First-principles data

* amorphous-phase MgSiO₃, reaction Mg-O + H2O → Mg-OH + H-O of one molecule with one Mg-O bond, average of 2 typical bonds: PBE0-D3(BJ) on r2SCAN+rVV10 geometries (remark: barely checked against measurements; a learned potential made the glass; probably about 0.2 eV too low, to judge by coupled cluster on molecules; the search is unsure in glasses with a metal; many such bonds gave no path; the molecule may have easier ways to react; at some sites the attacked bond doesn't fully break; at some sites the product is barely a minimum) transition-state energy (relative to the free gas and the empty glass) 0.77 eV
* amorphous SiO₂ surface with an OH density of 4.1 nm⁻², reaction O-H* + MoCp2H2 → O-MoH(C5H5)2* + H2 (MoCp2H2 = bis(cyclopentadienyl)dihydridomolybdenum) at a full inhibitor layer of bis(dimethylamino)dimethylsilane (bound by SiMe2(NMe2)2 + H* → SiC4H12N* + C2H7N; 2.1 per nm²), less one molecule per cell,, simulation cell cross-section 1.45 nm²: r2SCAN+rVV10 (remark: a spectator ligand has slipped on or left its metal; includes a rearrangement of the surface; one patch of a glass that a learned potential made; the reference layer relaxed to a lower form; the slab has a lower form) reacting H-H distance at the transition state 1.68 Å, reacting Mo-O distance at the transition state 2.30 Å, reacting O-H distance at the transition state 0.98 Å, reacting Mo-H distance at the transition state 1.72 Å
* non-crystalline In–Ga–Zn oxide with [In]:[Ga]:[Zn] = 4:1:1, O atom (bonded to 3 In and 1 Zn at 2.06 to 2.38 Å), quenched structure 3, no defects: HSE06 on r2SCAN geometries (remark: such values missed their lab check; a learned potential made the glass; the sign means little, as η is near 1) quadrupole coupling C_Q of ¹⁷O 3.58 MHz
* 6-cation-layer free-standing (0001) slab of hexagonal wurtzite AlN (P63mc), 2×2 cell (33 Å²), adsorbed ion pairs at 2 per cell, F⁻ on the positive face, H⁺ on the negative face: HSE06 on r2SCAN+rVV10 geometries (remark: not checked against measurements; sensitive to the arrangement of H; the k-mesh can miss a band edge) ionisation energy (polarization's positive face) 6.06 eV, ionisation energy (polarization's negative face) 5.56 eV, electron affinity (polarization's positive face) 4.27 eV, electron affinity (polarization's negative face) 3.77 eV, calculated band gap (counting any surface states) 1.79 eV
* antipolar orthorhombic Pbca ZrO₂ with a bismuth cation fraction of 18.8% and a compensating oxygen-vacancy concentration of 4.69% of O sites, fully relaxed, single Zr₂₆Bi₆O₆₁ SQS: GGA-PBEsol (remark: not checked against measurements; a more distorted form of the stress-free polar phase is lower) energy relative to the polar Pca21 phase 0.6 meV per formula unit
* hcp-Ru STGB (11-22)[1-100] with Al solute, one Ru atom replaced by solute per 0.95 nm² of GB, 1.2 Å from the boundary plane: r²SCAN (remark: this method missed its lab check) segregation energy from a substitutional site in bulk Ru (negative if bound) -0.18 eV
* reaction [Ge(HPO₄)(OH)₃]⁻ + H₂O ⇌ [Ge(HPO₄)(OH)₄]²⁻ + H⁺ in aqueous solution, ligand, in any protonation state: phosphate: ωB97M-V/SMD//B3LYP-D4 with no outer waters and a literature proton hydration energy (remark: this method missed its lab check; the method's mean absolute error on like measurements is 4.1 log units) pKa at 25 °C 6.6, standard Gibbs energy of reaction at 25 °C 37.8 kJ/mol
* amorphous Al₂O₃ surface with an OH density of 7.2 nm⁻², reaction O-H* + Ru(tmm)(CO)3 → O-Ru(CO)3(tmm·H)* (Ru(tmm)(CO)3 = tricarbonyl(trimethylenemethane)ruthenium) at a full inhibitor layer of ethanol (bound by EtOH + OH* → C2H5O* + H2O; 5.4 per nm²), simulation cell cross-section 1.11 nm²: r2SCAN+rVV10 (remark: not checked against measurements; from a constrained structure, not a true saddle; one patch of a glass that a learned potential made; the slab has a lower form) transition-state energy (relative to the separated reactants) 3.97 eV, activation barrier (from the adsorbed state) 4.54 eV, shift of the transition-state energy by the inhibitor (inhibited less uninhibited surface, each at its best site) 3.50 eV
* non-crystalline In–Ga–Zn oxide with [In]:[Ga]:[Zn] = 3:1:1, O atom (bonded to 2 Ga and 1 Zn; 2.60 Å from the defect) at an O vacancy (charge +2; the missing O was bonded to 2 In and 2 Zn; nearest metals Zn at 2.2 Å, In at 2.4 Å, In at 2.5 Å, Zn at 2.7 Å and Ga at 3.4 Å): r²SCAN (remark: not checked against measurements; a learned potential made the glass; without the cell's charged background, about 0.2 eV higher per unit of positive charge; with the core hole its sign may differ) initial-state O 1s binding-energy shift (relative to its element's mean in the defect-free film) 0.53 eV, initial-state O 1s binding-energy shift (relative to the same atom without the defect) 0.21 eV
* a Ge dangling bond (backed by three Ge) near the interface of HfO2 on Ge(001), 0.7 Å into the Ge from interface 2, the lower (001) face of Ge against HfO2, total charge 0, reaction: Ge• + H2 → Ge-H + H: RPBE (remark: one path at one site in one model; the released atom ends up bonded, not free; an end point may not be fully relaxed; more than one step, with one saddle converged; not checked against measurements) forward barrier 0.88 eV
* layered hexagonal (held flat) GaN with Sc on 45.8% of the cation sites, stress-free, one quasi-random Ga26Sc22N48 cell: LDA (remark: the same calculation in HSE06 missed its lab check) calculated band gap (counting any defect levels) 1.53 eV
* H-terminated Si(110) (one H per top Si atom) with 2.4 H per nm² replaced by Br, reaction H(surface) + 1/2 Br2(g) → Br(surface) + 1/2 H2(g), 1.25 nm^2 surface supercell: HSE06//r2SCAN+rVV10 (remark: r2SCAN+rVV10 missed its lab check on metals) mean reaction energy (from zero up to this coverage) -1.19 eV
* bare (110) face of tungsten, reaction OctSH → C8H17S* + H* (by S-H scission; OctSH = 1-octanethiol), simulation cell cross-section 1.48 nm²: r2SCAN+rVV10 (remark: not checked against measurements) reaction energy (from the separated reactants to the adsorbed products) -4.17 eV
* the gas-phase ion-pair formation e⁻ + Mo(NtBu)2 → Mo(NtBu)⁻ + NtBu⁺ (rearranged) + e⁻: ωB97M-V//ωB97X-D3(BJ) (remark: not checked against measurements; a ground state's spin is unsure) thermochemical threshold energy at 0 K 9.75 eV
* zinc-blende aluminum phosphide (F-43m, no. 216), Mo at an interstitial site (Moᵢ): r2SCAN with HSE06 band edges (remark: a lower state may be missing; less sure for a partly filled d or f shell) transition level above valence band (+2/+1) 0.65 eV, transition level below conduction band (+2/+1) 1.63 eV, transition level above valence band (+1/0) 1.25 eV, transition level below conduction band (+1/0) 1.03 eV
* SiH₂I₂ surface species on tetragonal MoSi₂(110) with Mo and Si in the outermost layer: RPBE//rev-vdW-DF2 (remark: the same calculation in rev-vdW-DF2 missed its lab check on binding energies) harmonic free energy of adsorption at 10 Pa (200 °C) -0.14 eV, harmonic free energy of adsorption at 10 Pa (300 °C) 0.12 eV, harmonic free energy of adsorption at 10 Pa (400 °C) 0.38 eV